We ran PET-OMAD-S (machine-learned potential) on Si3GeC4 (P-43m) and found that its formation energy per atom is -0.10 eV atom⁻¹.
When Cr5NiPt2N2 (I4/mmm) is calculated with PBEsol (remark: doubtful), the formation energy per atom is -0.35 eV atom⁻¹.
When Sc3AlN (P63/mmc) is calculated with HSE06, the formation energy per atom is -1.06 eV atom⁻¹.
When BiSbTe3 (P2/m) is calculated with r2SCAN+D4, the formation energy per atom is -0.20 eV atom⁻¹.
We ran PET-OMAD-S (machine-learned potential) on InGa5Sb6 (P3m1) and found that its formation energy per atom is -0.10 eV atom⁻¹.
We ran rev-vdW-DF2 on MgYNi2Ga2 (P-3m1) and found that its formation energy per atom is -0.52 eV atom⁻¹.
When NaSr2AsO (P4/mmm) is calculated with SevenNet-l3i5+D3(BJ) (machine-learned potential), the formation energy per atom is -1.67 eV atom⁻¹.
When KBaSeI (P4/mmm) is calculated with PBEsol, the formation energy per atom is -1.75 eV atom⁻¹.
We ran PET-OMAD-S (machine-learned potential) on Hf2AlC (R3m) and found that its formation energy per atom is -0.70 eV atom⁻¹.
When TaPt (P4/mmm) is calculated with LDA, the formation energy per atom is -0.68 eV atom⁻¹.
When MgZr (P4/nmm) is calculated with vdW-DF-cx (remark: doubtful: it includes the strain energy of another functional's geometry), the formation energy per atom is -0.01 eV atom⁻¹.
When BeZn2CdSeTe3 (Pm) is calculated with PBEsol, the formation energy per atom is -0.41 eV atom⁻¹.
When LaYO3 (P21/m) is calculated with N12 (remark: doubtful: it includes the strain energy of another functional's geometry), the formation energy per atom is -3.42 eV atom⁻¹.
When Rb2CdZnSb2 (P-6m2) is calculated with HSE06, the formation energy per atom is -0.45 eV atom⁻¹.
When Ti4AuAsC2 (P-6m2) is calculated with OFR2 (remark: doubtful: it includes the strain energy of another functional's geometry), the formation energy per atom is -0.88 eV atom⁻¹.
When Pd2NiAl3 (P4/mmm) is calculated with r2SCAN, the formation energy per atom is -0.81 eV atom⁻¹.
When CuZn2AlS4 (I-4) is calculated with PBEsol, the formation energy per atom is -0.83 eV atom⁻¹.
We ran MACE-MPA-0 (machine-learned potential) on PbSiO4 (P2221) and found that its formation energy per atom is -1.79 eV atom⁻¹.
We ran r2SCAN on Si6C3SnGe2 (Fmm2) and found that its formation energy per atom is 0.37 eV atom⁻¹.
When RbYSe2 (R3m) is calculated with PET-OMat-S (machine-learned potential), the formation energy per atom is -1.74 eV atom⁻¹.
We ran SevenNet-0+D3(BJ) (machine-learned potential) on Cd4MgS3Te2 (R3m) and found that its formation energy per atom is -0.67 eV atom⁻¹.
When Sr2Ni3P4 (P-4m2) is calculated with LAK (remark: doubtful: it includes the strain energy of another functional's geometry), the formation energy per atom is -0.69 eV atom⁻¹.
When CaPd2PGe (I4mm) is calculated with LDA (remark: doubtful: it includes the strain energy of another functional's geometry), the formation energy per atom is -0.85 eV atom⁻¹.
When Ge2Si3 (R3m) is calculated with PET-MAD-S 1.6 (machine-learned potential), the formation energy per atom is 0.01 eV atom⁻¹.
We ran PET-OMat-S (machine-learned potential) on Ge2Sn5C (Pmm2) and found that its formation energy per atom is 0.39 eV atom⁻¹.
We ran PET-OMat-S+D3(BJ) (machine-learned potential) on ScGa4N5 (I-4m2) and found that its formation energy per atom is -0.81 eV atom⁻¹.
We ran r2SCAN on D022 VNi3 (I4/mmm) and found that its formation energy per atom is -0.22 eV atom⁻¹.
We ran PBEsol on HgAlSI (P3m1) (remark: doubtful: it relaxed to a cell whose proportions differ from the given one's by over 8%) and found that its formation energy per atom is -0.60 eV atom⁻¹.
We ran MACE-MPA-0 (machine-learned potential) on Li2CaMg3Au6 (Cmmm) and found that its formation energy per atom is -0.59 eV atom⁻¹.
When SrAuP (P-6m2) is calculated with r2SCAN, the formation energy per atom is -1.03 eV atom⁻¹.
We ran AM05 on Cu2HgPbSe2Te2 (Fmm2) (remark: doubtful: it includes the strain energy of another functional's geometry) and found that its formation energy per atom is -0.13 eV atom⁻¹.
We ran SevenNet-0 (machine-learned potential) on Rb2In2SiGe3O12 (P1) and found that its formation energy per atom is -1.88 eV atom⁻¹.